PBE0@PBE gives rhombohedral RbLaF₄ [R3̄m, #166] (-0.8% biaxial strain in the (0001) plane) (remark: doubtful: the result may have an error that comes from the set-up or the analysis) a calculated direct gap E_g,dir of 11.61 eV.

WC+SOC predicts that tetragonal RuNi [P4/mmm, #123] has an electronic density of states near the Fermi level (within about 0.2 eV) of 1.388 states/eV per atom and an average electron speed at the Fermi level of 3.592 10⁵ m/s.

GGA-PBEsol predicts that cubic Pd [Fm3̄m, #225] has a bulk modulus K of 206 GPa. In the lab, it shows a bulk modulus of 180.8 GPa (fcc).

PET-OMAD-S (machine-learned potential) gives orthorhombic HfMoN [Pmn2₁, #31] a G_H of 112.2 GPa and a VRH-averaged elastic modulus E of 289.9 GPa.